Computed values

[DSH] Na2TiTeO6 (R3, #146), neutral tellurium-site vacancy, 40-atom simulation cell (remark: doubtful): calculated widest gap near the Fermi level = 4.103 eV
[DFT-HSE06] Zn2ZrGe2 (Cmcm, #63), (100) surface, 7.6 Å thick film (remark: doubtful: it includes the strain energy of another functional's geometry): surface energy = 1.32 J/m2
[DFT-r2SCAN] ZnN6 (C2, #5), chlorine dopant on a zinc site, with 25% chlorine: calculated widest gap near the Fermi level = 2.336 eV, calculated gap between filled and empty levels = 0.020 eV
[DFT-PBEsol] honeycomb layered Na3SbCo2O6: net moment = 0.50 μB/atom
[AM05] Hf3Mn2Pd (P4/mmm, #123), (101) surface, 9.0 Å thick film: density of states within about 0.2 eV of the Fermi level = 0.841 states/eV per atom, spin polarisation near the Fermi level = -18.69 %, largest spin moment on one atom = 4.035 μB
[PBEsol0+SOC] In8Te3Se4S (Pm, #6): calculated widest gap near the Fermi level = 1.508 eV, calculated gap between filled and empty levels = 1.508 eV
[TASK] CsKCd2Sb2 (P-3m1, #164), (11-20) surface, 7.2 Å thick film: electron affinity = 2.19 eV
[PET-MAD-S 1.6 (machine-learned potential)] SnGeSi8 (Cm, #8): volume = 21.7 Å³/atom